[r2SCAN] Sc3Co2Si3 [Cmcm]: coefficient of thermal expansion (CTE) in the a direction at room temperature = 7.0 ×10⁻⁶ K⁻¹, b-axis CTE at room temperature = 9.9 ×10⁻⁶ K⁻¹, c-axis CTE at room temperature = 9.2 ×10⁻⁶ K⁻¹
[r²SCAN+U] BaCo2(PO4)2 [R-3], at 600 K: median speed of heat-carrying phonons along the highest-κ direction = 2.2 km/s, median phonon lifetime (heat-carrying modes, κ_max direction) = 2.2 ps
[r²SCAN + SOC] ordered BaTe0.2S0.8 [C2/m], p-type conduction: Seebeck coefficient S at T = 600 K and doping concentration 1e+18 cm⁻³ = 629 μV/K, Seebeck coefficient S at T = 600 K and doping concentration 1e+19 cm⁻³ = 431 μV/K, Seebeck coefficient S at T = 600 K and doping concentration 1e+20 cm⁻³ = 239 μV/K, Seebeck coefficient S at T = 600 K and doping concentration 1e+21 cm⁻³ = 67 μV/K
[HSE06 + SOC] Ir2SrB2 [Fddd], n-type carriers: Seebeck coefficient S at T = 900 K and doping concentration 1e+18 cm⁻³ = 24 μV/K, Seebeck coefficient S at T = 900 K and doping concentration 1e+19 cm⁻³ = 24 μV/K, Seebeck coefficient S at T = 900 K and doping concentration 1e+20 cm⁻³ = 22 μV/K, Seebeck coefficient S at T = 900 K and doping concentration 1e+21 cm⁻³ = -3 μV/K